Crystal  Case  Functional  Remark  Length of the shortest cobalt–cobalt bond [angstrom]  Co-Co bond length (max) [angstrom]  Distance from surface Co to the bonded Si atom of the adsorbate [angstrom]
pristine cobalt (0001) substrate  surface Co atom (bonded to 9 Co, and to Si of the adsorbate; 0.1 Å below the adsorbate-free surface's top heavy atom) beside reacted SiCl4 (split into Cl2Si (on Co) and 2 × Cl (on Co)), adsorption density 1.19 nm⁻²  r2SCAN+rVV10  other products may be lower  2.36  2.52  2.14